Computed values

DFT-HSE06 run on La2ZnPtO6 (P21/c) finished: theoretical lowest direct band-gap energy E_dir = 3.339 eV
DFT-r2SCAN run on AlMg3Sr4 (P4/mmm, tetragonal) finished: average volume per atom = 35 A^3/atom
PET-OMat-S (machine-learned potential) run on In2Al4PSb5 (P1), neutral In vacancy (next to 1 P and 3 Sb), 24-atom cell, from the pure elements finished: defect formation energy = 2.5 eV
MACE-MPA-0 (machine-learned potential) run on Mn5Si (P4/mmm, tetragonal) finished: bulk modulus B_0 = 169 GPa
BEEF-vdW run on MnSrTeO6 (P312, trigonal), (11-20) facet, 5.1 Å film (remark: doubtful: it includes the strain energy of another functional's geometry) finished: E_surf = 1.0 J/m^2
DFT-r2SCAN run on PtCaF6 (R-3, rhombohedral), aluminum atom occupying a platinum lattice site (Al_Pt), 1 in 4 finished: maximum local spin moment = 0.138 μB
DFT-r2SCAN run on In2Ga2BAs5 (Cm), (010) surface, 7.9 Å film finished: ionization potential = 5.1 eV
DFT-PBEsol run on Co3Ir3Ru (P63/m, hexagonal) finished: DOS near E_F (about ±0.4 eV) = 1.322 states/eV per atom, spin polarization ratio near the Fermi energy = 5.21 %, maximum local spin moment = 1.121 μB